First-principles data

InI in Cmcm, #63, free-standing 2D crystal, 3L; PBE0@PBE; calculated band-gap energy 2.61 eV
Ca2TiSnO6 in P4/mmm; MACE-MPA-0 (machine-learned potential); ΔH_f -2.72 eV atom⁻¹
PbSn4 in I-4m2, #119, (100) facet, film 7.0 angstroms in thickness; DFT-PBEsol; workfunction 4.10 eV
Ni3PSn2Cl in R3m, #160, neutral point defect v_Cl, 28-atom supercell, elemental reference states; PET-OMat-S (machine-learned potential); ΔE_f 1.26 eV